Calculated properties

We ran TASK on r2SCAN geometries on the F-43m phase of GaP with Si-for-P substitution at 6.25% of the P positions (doping level 1.5×10²¹ cm⁻³) (periodic array of neutral dopants, at the undoped r2SCAN lattice, no spin-orbit coupling) (remark: not checked against measurements) and found that its Fermi level penetration into the valence band (rigid bands of the pure host, same hole density) is 0.356 eV and its DOS(EF) of the pristine host under equivalent rigid-band hole doping is 6.9e+21 per eV per cm³.